Calculated properties

PET-OMat-S (machine-learned potential) run on CoAl5 in R-3c finished: K0 = 117 GPa
DFT (r2SCAN) run on W3MoO12 in I4mm finished: computed Eg = 0.68 eV